Computed values

| Compound | Space group | System | Method | Smallest-magnitude principal value of the ¹⁴N hyperfine tensor [MHz] | ¹⁴N principal hyperfine coupling constant (middle by magnitude) [MHz] | Principal ¹⁴N hyperfine coupling constant of largest magnitude [MHz] | Core contribution to A<sub>iso</sub>(¹⁴N) [MHz] |
|---|---|---|---|---|---|---|---|
| wurtzite aluminum nitride | P6<sub>3</sub>mc | Ir<sub>Al</sub> center, charge +1, spin 1/2, about C1 symmetry, nucleus: N with 3 Al at 1.87 to 1.92 Å and 1 Ir at 1.99 Å, 1.99 Å from the atom with the most spin | HSE06 | 2.60 | 4.96 | 23.0 | -5.04 |
| h-boron nitride | - | Al<sub>B</sub>–Al<sub>B</sub> pair, at the measured lattice, charge +1, spin 1/2, about C2 symmetry, nucleus: N with 3 B at 1.43 to 1.47 Å, 2.42 Å from the atom with the most spin, mean of 2 alike | HSE06 | 2.03 | 2.27 | 7.77 | -1.67 |